Computed values

Within PBEsol, orthorhombic Ga3LaPt [Fmm2, #42] is found to have a calculated E_gap of 0.00 eV. orthorhombic AlNi3TlY [Imma, #74] was studied in HSE06, where its calculated E_gap equals 0.00 eV.